C4H12Br2CuN20 in P4nc
functional: r2SCAN-L
maximum local spin moment: 0.633 μB